{"compound": "L12 AuAg3", "space_group": "Pm-3m", "method": "DFT (r2SCAN)", "lowest zone-center optical phonon frequency (negative if imaginary) [cm^-1]": 96.32}
{"compound": "NbNiCo2", "space_group": "P4/mmm", "method": "PET-OMat-S (machine-learned potential)", "lowest zone-center optical phonon frequency (negative if imaginary) [cm^-1]": 168.4}
{"compound": "ordered ZrCoSb0.75P0.25", "space_group": "P-43m", "method": "DFT (PBE)", "lowest zone-center optical phonon frequency (negative if imaginary) [cm^-1]": 96.08, "signed birefringence (nε − nω)": 0.000}
{"compound": "Al4C2Si", "space_group": "R3m", "method": "PET-MAD-S 1.6 (machine-learned potential)", "lowest zone-center optical phonon frequency (negative if imaginary) [cm^-1]": 105.9}
{"compound": "ordered Sn0.2Si0.8C", "space_group": "I-4m2", "method": "DFT (PBE)", "lowest zone-center optical phonon frequency (negative if imaginary) [cm^-1]": 139.0}
{"compound": "CdAs2", "space_group": "Pna21", "method": "DFT (r2SCAN)", "lowest zone-center optical phonon frequency (negative if imaginary) [cm^-1]": 41.23}
{"compound": "La2MnN2Cl2", "space_group": "I4/mmm", "method": "MACE-MPA-0 (machine-learned potential)", "remark": "doubtful: it relaxed to a cell whose proportions differ from the given one's by over 8%", "lowest zone-center optical phonon frequency (negative if imaginary) [cm^-1]": 78.31}
{"compound": "KAg2TaS4", "space_group": "I-42m", "method": "DFT (PBE)", "lowest zone-center optical phonon frequency (negative if imaginary) [cm^-1]": 27.54}